First-principles data

According to rVV10, H2I3 in Fdd2, no. 43 has a unit cell dimension a of 2.961 angstrom, a cell parameter along the b axis of 27.11 angstrom and a unit-cell edge length c of 15.93 angstrom. According to rev-vdW-DF2, Ga8Te5SeS2 in Pm, no. 6 has a formation energy per atom of -0.43 eV per atom. At the PBEsol+DMFT level, a rhodium-on-yttrium substitution in AlB2-type YB2 (1 out of 8) shows a largest long-lived d-shell local moment in the paramagnetic state of 0.109 μB and a largest instantaneous d-shell moment m_inst of 1.345 μB. At the SOGGA11 level, a hafnium-on-scandium substitution in intermetallic ScAgZn2 in Fm-3m, no. 225 (1 out of 8) shows a mean density of states in a window of roughly ±0.4 eV centred on EF of 0.416 states/eV per atom. At the r²SCAN+SOC level, Ga3Al5As6Sb2 in R3m, no. 160 shows a formation energy per atom of -0.45 eV per atom. At the MS-PBEl level, a neutral aluminum-on-arsenic antisite defect (next to 3 Al and 1 Ga) in Ga3Al2P2As3 in Cm, no. 8 (periodic cell with 30 atoms) shows a total spin magnetic moment of the cell of 2 μB and a maximum spin magnetic moment on a single atom of 0.159 μB. At the MACE-MPA-0 (machine-learned potential) level, the (100) surface of indium gallium phosphide InGa2P3 in C2, no. 5 (thickness t = 5.9 Å) shows a surface energy γ of 0.65 J/m2. At the MACE-MPA-0 (machine-learned potential) level, Ti4Ir3 in P-1 (remark: doubtful) shows a Voigt–Reuss–Hill shear modulus of 37.11 GPa, a Young's modulus E in the Hill approximation of 104.6 GPa, a Voigt-Reuss-Hill Poisson ratio ν_VRH of 0.409, a longitudinal sound velocity vl (polycrystalline) of 4.471 km/s, a speed of sound (shear waves, polycrystal) of 1.754 km/s and a Debye temperature derived from elastic moduli of 239.4 K. According to HSE, Ir4SbAs3S4 in R3, no. 146 has a crystal density of 10.31 g/cm3, an average distance from each atom to its closest neighbor of 2.354 angstrom, a unit cell dimension a of 8.322 angstrom, a unit-cell edge length c of 10.02 angstrom, an average distance from Sb to its 4 nearest neighbors of 2.500 angstrom and an average distance from As to its 4 nearest neighbors of 2.421 angstrom. According to r²SCAN+D3(BJ), a rhodium-on-sulfur substitution (site 1 of 3) in vanadium sulfide V5S8 in C2/m, no. 12 (1 out of 16) (remark: doubtful: the run may have ended in a false, metastable or unconverged electronic or spin state) has a computed energy gap between occupied and unoccupied states of 0.000 eV. At the DSH level, Ga4TeS3 in P3m1, no. 156 shows a computed widest DOS gap near the Fermi level EF of 1.413 eV and a computed energy gap between occupied and unoccupied states of 1.413 eV. At the GGA-PBEsol level, a neutral boron monovacancy in barium boride BaB6 in Pm-3m, no. 221 (periodic cell with 28 atoms) shows a mean radial shift ⟨Δr⟩ of the defect's first neighbours (negative if inward) of 0.083 angstrom and a maximum host-atom displacement of 0.139 angstrom. According to WC, the (100) surface of lanthanum osmium germanide LaOsGe3 in I4mm, no. 107 (thickness t = 13.2 Å) has a work function of 3.99 eV. At the r²SCAN level, MgAl11N8As4 in P3m1 (middle pair) shows a mean density of states in a window of roughly ±0.4 eV centred on EF of 0.080 states/eV per atom and an energy of the pair relative to the two isolated defects of 0.848 eV. According to HISS, the (010) surface of InAlSe2 in P-1 (15.1 Å film) (remark: doubtful: it includes the strain energy of another functional's geometry) has a surface energy γ of 0.13 J/m2. According to PET-MAD-S 1.6 (machine-learned potential), MgLaZn2In in I-4m2 has a V/N of 22.0 Å^3/atom.